perturbation theory (r2SCAN) run on KGeSb [No. 166] finished: ε∞ (AMSET input) = 10.0
DFT-HSE06 run on dinickel trioxide [No. 12] finished: calculated E_gap = 2.15 eV
DFT-r2SCAN run on fcc gold finished: bulk elastic modulus = 154 GPa; vs expt.: bulk modulus = 173.2 GPa (300 K)
G0W0 with the Bethe-Salpeter equation (from r2SCAN) run on molybdic oxide [No. 157] (remark: estimated for the indirect exciton, with the direct one at 3.52 eV) finished: calculated optical energy gap from BSE on top of G0W0 = 3.14 eV; vs expt.: MoO3 (α, orthorhombic): band gap = 3.0 eV (bulk, approximate value)
r2SCAN, at 300 K with vibrations run on MgCo2O4 [P2/m] finished: r2SCAN volume at 300 K including vibrational effects = 9.37 Å³ per atom
r2SCAN+rVV10 run on SnBa2 [No. 225], (211) surface plane finished: surface energy = 0.53 J/m²
a learned potential, on a structure that the potential relaxed and DFT didn't run on Ba2Be2ZrO6 [R-3m] finished: V_MLIP (MLIP-relaxed geometry, not DFT-relaxed) = 13.24 Å³ per atom, formation energy from a machine-learning potential on its own relaxed structure without DFT relaxation = -3.322 eV per atom, ΔE_MLIP vs. competing phases (MLIP-relaxed, not DFT-relaxed) = 38 meV atom⁻¹
DFT-r2SCAN run on SnHfO3 [No. 167], spin-paired calculation finished: formation energy per atom = -2.59 eV per atom
DFT-PBEsol run on Pt8Pd2As3Se5 [No. 1] finished: electron-phonon resistivity at 300 K = 41.0 uOhm cm
Meep, on r2SCAN with the gap of G0W0@r2SCAN run on In3GaN4 [Pmn21], gap: G0W0, wavelength: 193, period: 100, width: 30, height: 150 finished: wire-grid polarizer extinction ratio at 193 nm = 45.4 dB, TM transmittance of the wire-grid polarizer at 193 nm = 27 %
r2SCAN, for the best-conducting or the mean polarisation run on Al3PdO6H2 [No. 164] finished: photon energy at which the interband ε2 reaches 1 for the best-conducting or the mean polarization = 0.63 eV
r2SCAN+U run on V6Ni4Bi2Ag3NaO24 [No. 15] finished: volume = 12.1 Å³ per atom